Q: What does r2SCAN+rVV10 give for amorphous Si0.741N0.259:H (19 at.% H, 2.172 g/cc) (remark: a learned potential made the glass)?
A: The Young's modulus E is 100.015 GPa, the average number of nearest neighbors per atom is 3.708, the average bond length is 2.103 Å, the ΔE_form is -0.224 eV/atom and the hydrostatic pressure is -0.967 GPa.

Task: estimate the DFT-r2SCAN result for a F-on-O substitution (FO) in amorphous Al2HfO5 (avg. over sites) (remark: the same calculation in HSE06 failed its lab check; a learned potential made the glass).
Answer: (+1/0) charge transition level above the VBM 4.20 eV, (0/−1) charge transition level above the VBM 3.86 eV and (+1/−1) charge transition level above the VBM 4.03 eV

Task: estimate the r2SCAN+rVV10 result for amorphous Sb47Se29Te24 (remark: a learned potential made the glass).
Answer: density 5.62 g/cm3

Q: What does DFT-r2SCAN give for amorphous La52Al48 oxynitride with 18% N (remark: a learned potential made the glass)?
A: The εs is 18.100.

Task: estimate the r2SCAN+rVV10 result for amorphous silicon sodium aluminum oxide (Si0.71Na0.19Al0.1O1.665) (remark: a learned potential made the glass; the cells have voids; this method failed its lab check; its conductivities tend to be low).
Answer: Allen–Feldman κ at 100 K 0.418 W/(m·K), Allen–Feldman κ at 150 K 0.576 W/(m·K), Allen–Feldman κ at 200 K 0.685 W/(m·K), Allen–Feldman κ at 250 K 0.764 W/(m·K), Allen–Feldman κ at 400 K 0.905 W/(m·K) and Allen–Feldman κ at 500 K 0.956 W/(m·K)

Task: estimate the r2SCAN+rVV10 result for amorphous yttrium zirconium hafnium oxide (Y0.49Zr0.3Hf0.21O1.755) (remark: a learned potential made the glass).
Answer: Born effective charge averaged over Hf atoms 4.86 e, Born effective charge averaged over O atoms -2.49 e, Born effective charge averaged over Y atoms 3.85 e and Born effective charge averaged over Zr atoms 4.91 e

Q: What does r2SCAN with HSE06's shift give for amorphous AlSiON (28.2 at.% Al, 11.5 at.% Si, 50 at.% O and 10.2 at.% N) (remark: a learned potential made the glass)?
A: The calculated optical band gap (Tauc) is 5.387 eV and the refractive index (633 nm) is 1.718.

Q: What does DFT-r2SCAN give for amorphous aluminum boron silicon oxide (Al0.75B0.15Si0.1O1.55) (remark: a learned potential made the glass)?
A: The εs is 7.359.

Q: What does DFT-HSE06 give for a Zr-on-Hf substitution (ZrHf) in amorphous HfO2 (remark: this method failed its lab check; a learned potential made the glass; the carrier often lies away from the defect)?
A: The standard deviation of the (+1/0) trap level above EV among sites is 0.16 eV and the standard deviation of the (0/-1) trap level above EV among sites is 0.14 eV.

Q: What does r2SCAN+rVV10 give for amorphous silicon yttrium oxide (Si0.75Y0.25O1.875) (remark: a learned potential made the glass)?
A: The k_min(300 K) in the Cahill-Pohl model is 0.98 W/(m·K), the high-temperature minimum thermal conductivity (Cahill model) is 1.1 W/(m·K), the compressional wave velocity is 5.43 km/s and the shear wave velocity is 3.09 km/s.

Q: What does r2SCAN+rVV10 give for amorphous SiB4.2C4.8 (2.847 g/cc) (remark: a learned potential made the glass; the glass is under strong stress; this method failed its lab check; its conductivities tend to be low)?
A: The κAF(300 K) is 1.75 W/(m·K) and the α(300 K) is 0.719 mm²/s.

Q: What does r2SCAN+rVV10 give for amorphous Si:H (42 at.% H, 2.048 g/cc) (remark: a learned potential made the glass)?
A: The high-frequency relative permittivity (ε∞) is 9.98 and the ε(0) is 11.9.